DFT-r2SCAN predicts that H_i in a-In-Ti-O (In:Ti = 5:1) (mean over samples) (remark: a learned potential made the glass; not checked against measurements; the RPA puts such levels lower in energy; single trapped electrons weren't searched, and may be lower in hybrids) has an E_c − E(+1/-1) between the ground-state sites of the two charge states (q = -1: hydride only) of -1.01 eV and a thermodynamic (+1/-1) level measured downwards from the conduction band minimum, with the site optimized separately for each charge state of -0.63 eV. DFT-HSE06 gives a Zn_Al-F_O pair in alpha-Al2O3 in R-3c (in its lowest form at each charge) (remark: not checked against measurements) a ΔV_rel (q = -2, E_F = E_V) of 12.3 Å3, a defect relaxation volume in charge state -2 at E_F = E_CBM of -4.2 Å3, a dE_f/dε_∥ ((001) biaxial strain, tension positive, charge state -2, E_F = E_VBM) of -509 meV/%, a rate of change of the formation energy with uniaxial-stress tensile strain along [100], q = -2, Fermi energy at the valence band edge, lowest value over orientations of -224 meV/% and a maximum strain derivative of the defect formation energy over orientations, uniaxial tension along [100], charge state -2, Fermi level at the VBM of -153 meV/%. DFT-r2SCAN gives Mo_i in cubic RuSi in Pm-3m (remark: not checked against measurements; it pushes an atom of Ru off its site) a heat of solution of Mo from bulk molybdenum of 7.90 eV. PBE0-D3(BJ) on r2SCAN+rVV10 geometries predicts that the reaction Si-C + H2S → Si-SH + H-C of one molecule with one Si-C bond in SiCO glass without hydrogen (carbon content 9 at.%, represented by Si42C10O64) (at one 1.97 Å bond picked for a low product, with the attacked Si bonded to 3 O and 1 C, and the leaving C to 4 Si at angles of 100°, 110° and 111° to the bond) (remark: barely checked against measurements; the glass is a bond-switching model; probably about 0.2 eV too low, to judge by coupled cluster on molecules; the highest of 2 saddles) has a reaction barrier measured from the free molecule and the empty glass of 1.74 eV and an activation energy E_a from the lowest-energy pre-reaction state at the bond of 2.22 eV.